Computed values

HSE06 hybrid DFT run on CaPdP₂O₈ (P3̄) finished: calculated band gap = 3.16 eV
r²SCAN+U run on AlGaCoO₄ (P4₁22) finished: nearest-neighbour Al–O distance = 1.92 Å, nearest-neighbour Co–O distance = 1.97 Å, nearest-neighbour Ga–O distance = 1.99 Å